perovskite CaTiO3 with 1 Sc for Ti and 1 Ta for Ti in 8 formula units, lowest arrangement found, stress-free, space group P1, pseudocubic axes a ≤ b ≤ c | DFT (LDA) (remark: not checked against measurements; includes local shifts around the defects) | mean Ti polar displacement along the a axis 0.009 Å | mean polar off-centring of titanium along the b axis 0.014 Å | average c-axis polar displacement of titanium atoms 0.034 Å
m-HfO2, complex formed by interstitial hydrogen and a native oxygen interstitial, charge 0, spin 1/2, about C1 symmetry, nucleus: O with 1 H at 0.97 Å and 3 Hf at 2.26 to 2.38 Å, part of the defect, 2.02 Å from the atom with the most spin | r2SCAN on HSE06 geometries (remark: this charge is never the stable one) | ¹⁷O quadrupole coupling constant 4.56 MHz | N↑ − N↓ in the atom's Voronoi cell 0.249 electrons
gas-phase dissociative electron attachment e⁻ + SnMe(NH2)2 → SnMe(NH2)⁻ + NH2 | r2SCAN-D4//ωB97X-D3(BJ) (remark: not checked against measurements) | 0 K thermochemical threshold energy 1.18 eV
H-terminated Si0.5Ge0.5(100)-(2×1) (one H per dimer atom), surface Ge atom (bonded to 2 H and 2 Si; 0.1 Å above the adsorbate-free surface's top heavy atom) beside reacted F2 (split into 2 × F (on Si)), coverage 0.82 per nm² | r2SCAN+rVV10 (remark: one random arrangement of the alloy; other products may be lower) | min. Ge-H bond distance 1.52 Å | largest bond length d(Ge–H) 1.54 Å | min. Ge-Si bond distance 2.39 Å | largest bond length d(Ge–Si) 2.40 Å